DFT results

[HSE] BaRhCu2, (11-20) thin film, approximately 8 Å thick, indexed in the ordered unit cell, with Ni on the outermost Cu sites (remark: doubtful: the run may have ended in a false, metastable or unconverged electronic or spin state): magnetic moment = 0.25 μB/atom
[TASK] CrAlSe3 [P21/m]: magnetic moment = 0.60 μB/atom
[GGA-PBEsol] HfTiCoIn [P4mm], (110) surface, 4.2 Å film: magnetic moment = 0.00 μB/atom
[GGA-PBEsol] MnPd2Au3Ni6 [Pmm2] (remark: doubtful): magnetic moment = 0.58 μB/atom
[r²SCAN] MnCr2O8 [P-3], two-dimensional (2D) nanosheet, 1 monolayer: magnetic moment = 0.27 μB/atom
[GGA-PBEsol] Sr2FeTaO6(010) surface [P21/c], 8.4 Å thick (remark: not the ground state): magnetic moment = 0.48 μB/atom
[GGA-PBEsol] FePt5Zn4 [P4/mmm], (110) surface, 4.0 Å film: magnetic moment = 0.35 μB/atom
[GGA-PBEsol] RhCo(10-10) surface [P-3m1], 9.0 Å thick: magnetic moment = 0.90 μB/atom